OH-terminated amorphous HfO2 (6.7 OH nm⁻²), surface Hf atom (bonded to 6 O, and to N of the adsorbate; 3.2 Å below the adsorbate-free surface's top heavy atom) beside intact adsorbed tBuNH2, surface coverage 0.84 nm⁻² / r2SCAN+rVV10 (remark: one small patch, and a learned potential made the glass) / shortest Hf–O bond 2.02 angstrom / longest Hf-O bond distance 2.27 angstrom / hafnium–nitrogen bond distance to the adsorbate 2.44 angstrom